Ti5SnSb2 (I4/mcm) by DFT-r2SCAN -> spontaneous magnetization 0.043 T, degree of spin polarisation at the Fermi energy 15 %
Mn3B7O13I (F-43c) by r²SCAN+U -> largest magnetic moment from the spin density integrated over an atomic sphere 4.21 μB, average spin splitting in the highest 1 eV of occupied states 0.002 eV, average spin splitting in the lowest 1 eV of unoccupied states 0.002 eV, energy of the most stable non-altermagnetic spin configuration with respect to the most stable altermagnetic one 4.8 meV per magnetic atom
CsGdSe$_{2}$ (R-3m, No. 166) by r²SCAN+rVV10 -> hull distance 0.0 meV atom⁻¹, energy of cohesion 4.63 eV/atom, crystal density 5.70 g/cm^3
Y$_{3}$Cu$_{2}$Sn$_{4}$ (C2/m, No. 12) by DFT-r2SCAN -> mean net atomic charge of Y from Bader analysis 1.64 e, mean net atomic charge of Cu from Bader analysis -0.59 e, mean net atomic charge of Sn from Bader analysis -0.93 e
LaPt$_{2}$Cu$_{3}$ (Cmmm, No. 65) by DFT-r2SCAN -> ε$_{2}$^inter(0.5 eV) 42, ε$_{2}$^inter(0.75 eV) 46, ε$_{2}$^inter(1 eV) 34, ε$_{2}$^inter(1.25 eV) 25, ε$_{2}$^inter(1.5 eV) 26, ε$_{2}$^inter(2 eV) 26
NbNiRhIr (Pmmm) by DFT-r2SCAN -> C$_{44}$ 184 GPa, C$_{55}$ 173 GPa, C$_{66}$ 165 GPa
YbYS3 (Cmcm) by DFT-r2SCAN -> electron m* (∥ b) 4.3 mₑ, conduction-band effective mass along c 6.5 mₑ, m$_{e}$*[100] 9.1 mₑ
La$_{6}$NiGa$_{2}$ (P-62m, No. 189) by DFT-r2SCAN -> modulus of rigidity 13.8 GPa, E-modulus 37.2 GPa, Poisson's coefficient ν 0.35, crystal density 6.63 g/cm^3, B 41.0 GPa, elastic anisotropy (universal index) 1.3
Ti$_{2}$Pt$_{9}$Cu (P4/mmm, No. 123) by DFT-r2SCAN -> partial DOS of Ti 3d states at E$_{F}$ per eV and Ti atom 0.50, partial DOS of Pt 5d states at E$_{F}$ per eV and Pt atom 0.81, partial DOS of Cu 3d states at E$_{F}$ per eV and Cu atom 0.54
Ca2RuRhGe2 (P-4m2) by DFT-r2SCAN -> partial DOS of Ca 3d states at E$_{F}$ per eV and Ca atom 0.51, partial DOS of Ru 4d states at E$_{F}$ per eV and Ru atom 0.59, partial DOS of Rh 4d states at E$_{F}$ per eV and Rh atom 0.33, partial DOS of Ge 4s states at E$_{F}$ per eV and Ge atom 0.015, partial DOS of Ge 4p states at E$_{F}$ per eV and Ge atom 0.33
WMoNi4 (Pmmm) by DFT-r2SCAN -> principal component of the electric field gradient at the tungsten site -2.98 ×10²¹ V/m², tungsten electric field gradient (EFG) asymmetry parameter 0.29, principal component of the electric field gradient at the molybdenum site -1.22 ×10²¹ V/m², molybdenum electric field gradient (EFG) asymmetry parameter 0.48, magnitude of C$_{Q}$(Mo) 0.650 MHz, Mo NQR frequency ν$_{NQR}$ (highest line) 0.187 MHz
BaAu2Bi4 (P42/mnm) by r²SCAN+rVV10 -> mean Ba Bader volume 28.7 Å3, mean Au Bader volume 27.9 Å3, mean Bi Bader volume 30.4 Å3